{"formula": "fcc aluminum Σ9 (221)[1-10] symmetric tilt grain boundary", "case": "bicrystal model of 80 sites under tension normal to the boundary plane, in-plane strain held at zero, 0 K, min. width 5.6 Å, boundary-to-boundary distance 14 Å, 450 eV basis cutoff", "xc": "PBEsol", "remark": "not checked against measurements", "last normal stress before it first gives way [GPa]": 8.8}